Computed values

ordered Hg<sub>0.4</sub>Zn<sub>0.6</sub>S<sub>0.4</sub>Te<sub>0.6</sub> in R3m, no. 160 was studied in DFT (PBEsol), where its elastic modulus C<sub>44</sub> equals 17.28 GPa, its Hill-averaged Poisson ratio equals 0.337, its polycrystalline longitudinal elastic wave velocity v<sub>l</sub> equals 3.469 km s⁻¹, its aggregate shear-wave velocity V<sub>S</sub> equals 1.721 km s⁻¹ and its Debye temperature Θ<sub>D</sub> from the average sound velocity equals 192.2 K. LiRh<sub>2</sub>Mg in Fm-3m, no. 225 was studied in HSE06 hybrid DFT, where its elastic modulus C<sub>44</sub> equals 59.76 GPa and its Hill-averaged Poisson ratio equals 0.311. YHBr<sub>2</sub> in P6<sub>3</sub>/mmc, no. 194 was studied in PET-MAD-S 1.6+D3(BJ) (machine-learned potential), where its elastic modulus C<sub>44</sub> equals 7.16 GPa and its Hill-averaged Poisson ratio equals 0.227. CaRh<sub>3</sub>GaGe in P-6m2, no. 187 was studied in DFT (PBEsol), where its elastic modulus C<sub>44</sub> equals 85.36 GPa, its directionally averaged bare plasma frequency equals 5.512 eV, its unscreened plasma energy in the basal plane equals 2.962 eV, its Drude plasma energy ħω_p along the c axis equals 8.579 eV, its direction-averaged resistivity scaling figure of merit (ρ<sub>0λ</sub>) equals 11.56 10⁻¹⁶ Ω m² and its basal-plane resistivity scaling figure of merit (ρ<sub>0λ</sub>) equals 31.10 10⁻¹⁶ Ω m². Within PET-OMAD-S (machine-learned potential), indium monophosphide in P4<sub>2</sub>/mnm, no. 136 is found to have an elastic modulus C<sub>44</sub> of 22.49 GPa, a Hill-averaged Poisson ratio of 0.342, an empirical Vickers hardness estimate of 3.168 GPa, a polycrystalline longitudinal elastic wave velocity v<sub>l</sub> of 4.404 km s⁻¹, an aggregate shear-wave velocity V<sub>S</sub> of 2.156 km s⁻¹ and a Debye temperature Θ<sub>D</sub> from the average sound velocity of 240.9 K. When InP (F-43m) is measured, the longitudinal speed of sound is 5.13 km/s and the transverse speed of sound is 3.1 km/s. When InP (cubic, F-43m) is measured, the Knoop hardness is 535 kgf/mm² (298 K). When InP (zincblende, F-43m) is measured, the Poisson's ratio is 0.37 (single crystal, 300 K, stress and strain within (111) plane, derived from measured elastic constants, ultrasound velocity) and the Debye temperature is 321 K (300 K). Pb<sub>3</sub>MgS<sub>2</sub>Se<sub>2</sub> in R3m, no. 160 was studied in PET-OMat-S (machine-learned potential), where its elastic modulus C<sub>44</sub> equals 35.94 GPa, its Hill-averaged Poisson ratio equals 0.282, its polycrystalline longitudinal elastic wave velocity v<sub>l</sub> equals 3.477 km s⁻¹, its aggregate shear-wave velocity V<sub>S</sub> equals 1.917 km s⁻¹ and its Debye temperature Θ<sub>D</sub> from the average sound velocity equals 214.3 K. ordered Hg<sub>0.25</sub>Zn<sub>0.75</sub>S<sub>0.75</sub>Te<sub>0.25</sub> in P3m1, no. 156 was studied in DFT (PBEsol), where its elastic modulus C<sub>44</sub> equals 20.23 GPa, its Hill-averaged Poisson ratio equals 0.334, its polycrystalline longitudinal elastic wave velocity v<sub>l</sub> equals 4.085 km s⁻¹, its aggregate shear-wave velocity V<sub>S</sub> equals 2.038 km s⁻¹ and its Debye temperature Θ<sub>D</sub> from the average sound velocity equals 240.1 K. SbAsN<sub>6</sub> in R3, no. 146 was studied in PET-OMAD-S (machine-learned potential), where its elastic modulus C<sub>44</sub> equals 64.40 GPa, its Hill-averaged Poisson ratio equals 0.255, its polycrystalline longitudinal elastic wave velocity v<sub>l</sub> equals 5.694 km s⁻¹, its aggregate shear-wave velocity V<sub>S</sub> equals 3.265 km s⁻¹ and its Debye temperature Θ<sub>D</sub> from the average sound velocity equals 475.2 K. Li3WO3F3 in R3 was studied in PET-OMAD-S (machine-learned potential), where its elastic modulus C<sub>44</sub> equals 24.87 GPa, its highest zone-center phonon frequency of the computed cell equals 922.7 1/cm, its Hill-averaged Poisson ratio equals 0.272, its polycrystalline longitudinal elastic wave velocity v<sub>l</sub> equals 4.618 km s⁻¹, its aggregate shear-wave velocity V<sub>S</sub> equals 2.586 km s⁻¹ and its Debye temperature Θ<sub>D</sub> from the average sound velocity equals 393.8 K. MgPd<sub>3</sub>Ni<sub>2</sub> in P-3m1, no. 164 was studied in EAM (force field), where its elastic modulus C<sub>44</sub> equals 16.06 GPa, its Hill-averaged Poisson ratio equals 0.413, its polycrystalline longitudinal elastic wave velocity v<sub>l</sub> equals 4.343 km s⁻¹, its aggregate shear-wave velocity V<sub>S</sub> equals 1.675 km s⁻¹ and its Debye temperature Θ<sub>D</sub> from the average sound velocity equals 229.1 K. Within PET-MAD-S 1.6 (machine-learned potential), Cs2LiInF6 in P-3m1 is found to have an elastic modulus C<sub>44</sub> of 5.75 GPa, a Hill-averaged Poisson ratio of 0.316, a polycrystalline longitudinal elastic wave velocity v<sub>l</sub> of 2.970 km s⁻¹, an aggregate shear-wave velocity V<sub>S</sub> of 1.541 km s⁻¹ and a Debye temperature Θ<sub>D</sub> from the average sound velocity of 194.9 K. ordered Zn<sub>0.25</sub>Cd<sub>0.25</sub>Hg<sub>0.5</sub>Te in P-42m, no. 111 was studied in DFT (PBEsol), where its elastic modulus C<sub>44</sub> equals 21.89 GPa, its Hill-averaged Poisson ratio equals 0.340, its polycrystalline longitudinal elastic wave velocity v<sub>l</sub> equals 3.042 km s⁻¹, its aggregate shear-wave velocity V<sub>S</sub> equals 1.499 km s⁻¹ and its Debye temperature Θ<sub>D</sub> from the average sound velocity equals 156.7 K. Sc<sub>6</sub>TaO<sub>12</sub> in R-3, no. 148 was studied in MACE-MPA-0 (machine-learned potential), where its elastic modulus C<sub>44</sub> equals 76.47 GPa, its Hill-averaged Poisson ratio equals 0.309, its polycrystalline longitudinal elastic wave velocity v<sub>l</sub> equals 7.312 km s⁻¹, its aggregate shear-wave velocity V<sub>S</sub> equals 3.846 km s⁻¹ and its Debye temperature Θ<sub>D</sub> from the average sound velocity equals 561.6 K. Within r2SCAN meta-GGA, MgSc<sub>3</sub>Co<sub>2</sub> in P4/mmm, no. 123 is found to have an elastic modulus C<sub>44</sub> of 59.05 GPa, a largest atomic spin magnetic moment of 1.276 μ_B, a Hill-averaged Poisson ratio of 0.228, a polycrystalline longitudinal elastic wave velocity v<sub>l</sub> of 5.694 km s⁻¹, an aggregate shear-wave velocity V<sub>S</sub> of 3.379 km s⁻¹ and a Debye temperature Θ<sub>D</sub> from the average sound velocity of 422.5 K. Within DFT (PBEsol), Ga<sub>2</sub>AsBi in I-42d, no. 122 is found to have an elastic modulus C<sub>44</sub> of 38.97 GPa, a Hill-averaged Poisson ratio of 0.261, a polycrystalline longitudinal elastic wave velocity v<sub>l</sub> of 3.771 km s⁻¹, an aggregate shear-wave velocity V<sub>S</sub> of 2.144 km s⁻¹ and a Debye temperature Θ<sub>D</sub> from the average sound velocity of 237.2 K. Within MACE-MPA-0 (machine-learned potential), CrAu<sub>5</sub> in P4/mmm, no. 123 (remark: not the ground state) is found to have an elastic modulus C<sub>44</sub> of 40.56 GPa, a Hill-averaged Poisson ratio of 0.419, a polycrystalline longitudinal elastic wave velocity v<sub>l</sub> of 3.109 km s⁻¹, an aggregate shear-wave velocity V<sub>S</sub> of 1.157 km s⁻¹ and a Debye temperature Θ<sub>D</sub> from the average sound velocity of 149.8 K.